formula & symmetry & case & functional & remark & result \\
\hline
O$_6$RuSr$_2$Ti & P4/mmm & - & r2SCAN meta-GGA & doubtful & spin polarisation of the electronic states near the Fermi level -84.00 %; largest single-site spin moment (m$_{max}$) 1.433 μB \\
VMo3STe7 & P3m1 & - & rev-vdW-DF2 & - & magnetization M 0.1 Bohr magnetons per atom \\
GeHf$_2$Si$_3$V$_2$ & Pm & - & SevenNet-l3i5 (machine-learned potential) & - & frequency of the lowest Γ-point optical mode (negative values denote imaginary frequencies) 91.41 cm^-1 \\
MoPtSeTe$_3$ & P3m1 & - & rev-vdW-DF2 & - & density of states within about 0.2 eV of the Fermi energy 0.527 states/eV per atom \\
1T-niobium(IV) telluride & P$\bar{3}$m1 & +2.25% shear, axes [1$\bar{1}$00] and [0001] & r2SCAN meta-GGA & - & density of states within about 0.2 eV of the Fermi energy 0.606 states/eV per atom; mean carrier speed at the Fermi energy 4.864 10⁵ m/s \\
lutetium orthotantalate & Cmmm & - & DFT (PBE) & - & hole effective mass (harmonic mean over directions) 3.289 m0 \\
O$_4$Sn$_3$Zn & Pmm2 & - & r2SCAN meta-GGA & - & electron effective mass m* 0.47 m0 \\
pyrite-type CdSe$_2$ & - & +1% (001) biaxial strain & PET-OMat-S (machine-learned potential) & - & strain energy per atom 0.901 meV atom⁻¹; average in-plane normal stress (+ tensile, − compressive) 0.542 GPa \\
Al$_3$GaSb$_4$ & Cm & - & DFT (PBEsol) & without LO-TO splitting & highest-frequency Γ mode without LO–TO splitting 317 cm^-1 \\
In2AlGaO6 & Imm2 & - & mBJ & - & theoretical band gap 4.5 eV \\
Ge$_4$SeTe$_3$ & C2/m & at a pressure of 4 GPa & r2SCAN meta-GGA & - & cell volume per atom 24 Å^3/atom \\
Si$_2$TaV & Pmm2 & - & MACE-MPA-0 (machine-learned potential) & doubtful: it relaxed to a cell whose proportions differ from the given one's by over 8% & cell volume per atom 15 Å^3/atom \\